DFT results

Crystal & Symmetry & Method & 3p-projected electron count per S site in the occupied bands & Sulfur 3p band centre (filled states only, valence band top at zero) [eV] \\
\hline
CrAsS & P213 & DFT-r2SCAN & 4.5 & -3.73 \\